We ran DFT-r2SCAN on ZnO:Ce (P6_3mc, N_Ce = 8.8×10²⁰ cm⁻³, substitutional on 2.08% of the Zn sublattice) (periodic array of neutral dopants, at the undoped r2SCAN lattice, site symmetry m, no spin-orbit coupling) (remark: not checked against measurements; another form is close in energy, and other methods may prefer it; the relaxation didn't fully converge) and found that its fraction of the conduction band edge state on cerium is 1.1 % and its exchange splitting of the conduction band minimum (minority minus majority spin) is 0.007 eV.